Ti$_5$SiAs$_2$ (I4/mcm, no. 140); PBEsol; formation energy: -0.9 eV/atom
LuAl3O6 (R3); r2SCAN; formation energy: -3.4 eV/atom
KVMoCl6 (P3); r2SCAN+U+rVV10; formation energy: -1.6 eV/atom
Na$_3$FeOCl$_4$ (P2$_1$/m, no. 11); r2SCAN+U; formation energy: -1.8 eV/atom